Computed values

Compound, Space group, System, Functional, Remark, Result
PbSiCSn, Pmm2, -, DFT (PBE), -, ρ 6.419 g cm⁻³; average nearest-neighbor distance 2.218 angstrom; unit-cell parameter a 3.127 angstrom; b 3.464 angstrom; unit-cell parameter c 8.740 angstrom; average nearest-neighbor distance at the 2-coordinate Pb site 2.905 angstrom
TiSnS4, P-3m1, +1.6% biaxial strain in the (0001) plane, PBE+D3(BJ), doubtful: the gap is so narrow that the bands may be inverted, harmonic average of the effective mass of holes over crystal directions 0.616 m_0
MgZnAsBr, R3m, -, MACE-MPA-0 (machine-learned potential), without LO-TO splitting, highest-frequency Γ mode without LO–TO splitting 340 1/cm
zinc blende indium monophosphide, #216, "+2% biaxial strain in the (001) plane, other dimensions held", PET-OMat-S+D3(BJ) (machine-learned potential), -, E(ε) − E(0) 8.566 meV atom⁻¹; mean in-plane normal stress in the tension-positive convention 2.567 GPa
trigonal NbVN2, #156, -, DFT (PBE), -, V/N 12.1 A^3/atom
cubic ordered In0.75Ga0.25N, #215, -, MACE-MPA-0+D3(BJ) (machine-learned potential), -, V/N 14.6 A^3/atom
monoclinic BiSbSe3, #5, -, PBEsol+D3(BJ), -, theoretical electronic band gap 0.17 eV
monoclinic Hf3GeSi2N8, #6, -, HSE06@PBE, -, theoretical electronic band gap 3.18 eV